Computed values

We ran r²SCAN on CoFe₃LaB₄ (space group #7) and found that its largest site-resolved magnetic moment is 1.77 Bohr magnetons, its volume magnetization μ_0M is 0.00 T and its absolute value of the spin polarization at E_F is 0.0 %. We ran r2SCAN+D4 on AsH₄Cl₂P (space group #1) and found that its formation enthalpy is -0.25 eV/atom. When FeSn3 (space group Cmce) is calculated with GGA-PBE, the net magnetization is 0.00 Bohr magnetons per atom. We ran HSEsol on WICl₃ (space group #71) and found that its calculated smallest direct gap is 1.17 eV, its volumetric mass density is 5.01 g cm⁻³ and its energy above the lowest-energy combination of other phases is 31 meV/atom. When orthorhombic VNdO₃ (transition: Néel) is calculated with r2SCAN+U fit to orders, Monte Carlo, the Néel temperature from energy mapping is 93 K. Experiment gives it a Néel temperature of 139 K (distorted perovskite, V sublattice, onset of weak ferromagnetism, magnetic measurement). We ran r²SCAN on Sn₂MgF₆ (space group #14) and found that its volumetric mass density is 3.98 g cm⁻³, its energy above the lowest-energy combination of other phases is 21 meV/atom and its atomization energy per atom is 4.36 eV/atom. We ran r²SCAN on Na3Ru4P4 (space group I4/mmm) and found that its formation enthalpy is -0.70 eV/atom. When Ba3SrCuO5 (space group Cmcm) (compare: mixture) is calculated with GGA-PBEsol, the PBEsol equilibrium volume is 18.13 Å^3/atom and the energy of formation ΔE_f (GGA-PBEsol) is -2.263 eV/atom.